First-principles data

Crystal, Case, Theory, Remark, Vertical level above valence band of 4H-SiC (charge -1 to 0) [eV], Relaxation energy after the vertical transition (charge -1 to 0) [eV], Mass-weighted displacement ΔQ between the charge states (0/-1) [amu^½ Å]
C substituting for Si close to the interface between SiO₂ and 4H-SiC(11-20), "0.6 Å into the amorphous SiO2 from interface 2, at a site bonded to 1 C + 3 O", HSE06, one site in one model; involves a charge that breaks a bond of the interface's own; this method missed its lab check; includes rebonding, 0.41, 2.06, 8.9